First-principles data

We ran HSE06 on a (101) slab of tetragonal Hf2TiGe2 (P4/mbm) (9.8 Å film) and found that its calculated band gap is 0.00 eV.
When hexagonal Zr3CuAl3Si2 (P-62m) is calculated with HSE06, the calculated band gap is 0.00 eV.
We ran r2SCAN+SOC on a (001) slab of orthorhombic ScIrAl2 (Cmcm) (7.0 Å film) and found that its calculated band gap is 0.00 eV.
When a (110) slab of rutile VO2 (P42/mnm) (6.4 Å film) is calculated with vdW-DF2, the calculated band gap is 0.00 eV. In experiments on bulk VO2 (monoclinic, P21/c), the optical gap is 0.62 eV (semiconducting phase, just below the 340 K transition, optical measurements).
We ran HSE06 on tetragonal In4SbTe3 (I4/mmm) and found that its calculated band gap is 0.00 eV.
We ran vdW-DF3-opt2 on monoclinic Zn6S5Te (C2) and found that its calculated band gap is 1.42 eV.
We ran HSE06 on the (101) surface of RbCaCl3 (P4/mbm) (8.7 Å film) and found that its calculated band gap is 6.08 eV.
When a (110) slab of tetragonal Co2AgAl3 (P4/mmm) (4.0 Å film) is calculated with MS-PBEl, the calculated band gap is 0.00 eV.